Simulation summary

formula, functional, remark, result
"loss of one H atom from adsorbed RuO(C₂H₅)F₃ to the Ru(0001) surface, leaving RuO(C₂H₄)F₃* and H*", harmonic transition-state theory on r2SCAN+rVV10//rev-vdW-DF2, the same calculation in rev-vdW-DF2 missed its lab check on barriers, "log10(k1/s⁻¹), forward step, T = 200 °C 5.4; log10(k1/s⁻¹), forward step, T = 300 °C 6.6; log10(k1/s⁻¹), forward step, T = 400 °C 7.5; log10(k_rev/s⁻¹) at 300 °C, per site at unit coverages 3.7"
reaction of adsorbed MoO₂Br₂ with adsorbed SiH₃ to form adsorbed MoO₂Br and SiH₃Br on Mo(110), harmonic transition-state theory on rev-vdW-DF2, "this method missed its lab check on barriers; a much lower path may exist; only an estimate, as no saddle converged; further bonds break past the saddle", "lg(kf/s⁻¹) at 200 °C, site-normalised, unit coverages -36.0; lg(kf/s⁻¹) at 300 °C, site-normalised, unit coverages -27.1; lg(kf/s⁻¹) at 400 °C, site-normalised, unit coverages -20.9; log10(k_rev/s⁻¹) at 300 °C, per site at unit coverages -18.5"